## amorphous phase of In-Ga-Zn-O with 3:2:1 cation stoichiometry, O atom (bonded to 2 In and 1 Ga at 1.84 to 2.16 Å), sample 4, generated by quenching, no defect introduced
r2SCAN with semicore states results
remark: such values missed their lab check; a learned potential made the glass
NQCC C_Q for ¹⁷O: 3.66 MHz

## breaking of the P–O linkage by H₃PO₄ in water for phosphosilicate glass modeled as the PO(OH)₂-OPO(OH)₂ cluster, 3 further explicit waters, etchant at 1 mol/L, a second alternative to the lowest path found, dissociative path
ωB97M-V/SMD//B3LYP-D4 results
remark: this method missed its lab check; rough, as a constrained structure stands in for a saddle
activation free energy at 25 °C (largest rise from the reactants or any earlier minimum): 122.7 kJ mol⁻¹

## missing O atom near the interface of amorphous HfO₂ with amorphous SiO₂, atomistic model 2, distance from interface 1 into the amorphous HfO₂: 0.3 Å
TASK results
remark: one site in one model; a metastable level in HSE06; a lower structure may be missing; the same calculation in HSE06 missed its lab check
+2/+1 trap level above the valence band edge of amorphous HfO₂: 4.33 eV

## vacant N site near the boundary between Si₃N₄ and GaN(11̄00), 1.3 Å from interface 2 in a-Si₃N₄, coordinated by 3 Si
HISS results
remark: one site in one model; the defect moves or rebonds away from this site; not converged with the cell's size; the same calculation in HSE06 missed its lab check
defect effective U parameter centered on charge state +2: -0.16 eV
defect effective U parameter centered on charge state +1: 2.48 eV

## diamond cubic Si (space group Fd-3m), Te on Si's site next to a vacancy of Si, in its lowest form at each charge
hybrid DFT (HSE06) results
remark: the spin is unsure
(+1/0) charge transition level above the VBM at -1.5% hydrostatic volume change: 0.532 eV
(+1/0) charge transition level above the VBM at +1.5% hydrostatic volume change: 0.513 eV
E_v-referenced +1/0 charge-state transition energy at -2% biaxial strain in the (001) plane, most favourable orientation: 0.658 eV
E_v-referenced +1/0 charge-state transition energy at +2% biaxial strain in the (001) plane, most favourable orientation: 0.429 eV
defect level E(+1/0) − E_v in the most stable orientation, uniaxially stressed along [110] to -1% strain: 0.582 eV
defect level E(+1/0) − E_v in the most stable orientation, uniaxially stressed along [110] to +1% strain: 0.503 eV

## amorphous Ga₂O₃ (a-Ga₂O₃), O atom (bonded to 3 Ga at 1.81 to 2.19 Å), sample 6, generated by quenching, no defect introduced
r2SCAN with semicore states results
remark: such values missed their lab check; a learned potential made the glass
NQCC C_Q for ¹⁷O: 5.64 MHz

## gaseous pyridazine
G0W0@ωB97X-D3(BJ)//ωB97X-D3(BJ) results
BE of occupied level 7 (levels counted from the highest, degeneracies grouped): 15.0 eV
BE of occupied level 8 (levels counted from the highest, degeneracies grouped): 16.6 eV
BE of occupied level 9 (levels counted from the highest, degeneracies grouped): 17.2 eV
BE of occupied level 10 (levels counted from the highest, degeneracies grouped): 18.1 eV

## acac ligand detachment from Rh(acac)3* to give Rh(acac)2* + acac* on Rh(111) with B preadsorbed at 23.5 × 10¹⁴ atoms/cm², 1.57 nm² cell, acac: acetylacetonate
r2SCAN+rVV10//rev-vdW-DF2 results
remark: the same calculation in rev-vdW-DF2 missed its lab check on clean surfaces' barriers; the layer has a lower arrangement that the search missed; the surface itself rearranges; the energy of spin polarization is rev-vdW-DF2's; the search may have missed a lower arrangement of the layer; DFT didn't follow the whole path; the slab's lower magnetic state isn't used; it binds differently on the clean surface; the clean surface's value is doubtful
ΔE_a,app (covered − clean), with gas-phase reference states: 1.74 eV

## aniline adsorbed on fluorinated rutile GeO2(110), with 5.6 terminal F and 5.6 bridging F per nm², associative (non-dissociative) adsorption at 0.93 nm⁻²
r2SCAN+rVV10 results
remark: the gap nearly closes, so it's sensitive to the cell and method
E_c^nl contribution to E_ads: -0.40 eV

## diffusion of N atoms along the Σ5 (310) symmetric tilt grain boundary ([001] tilt axis) in bcc Ta
RPBE results
remark: the same calculation in r2SCAN missed its lab check
diffusion barrier of interstitial N along [001]: 1.20 eV
diffusion barrier of interstitial N along [13̄0]: 1.20 eV

## gaseous As(tBu), name: (tert-butyl)arsenic
binary-encounter-Bethe (BEB) theory on Hartree-Fock orbitals with an ωB97M-V threshold results
remark: this method missed its lab check
maximum total electron ionization cross section σ_max: 14.9 Å²

## amorphous HfO₂ with 6.7 F atoms/nm², Si atom (bonded to 3 H and N; one of 3 alike) of intact adsorbed trisilylamine, adsorbed at an areal density of 0.84/nm²
PBEsol ΔSCF on r2SCAN+rVV10 geometries results
remark: not checked against measurements; one small patch, and a learned potential made the glass; the surface is metastable, as it has a lower form
chemical shift of the silicon 2p3/2 binding energy relative to silicon bound to 3 H and N in SiH₃(NSi₂H₆) vapour: 0.18 eV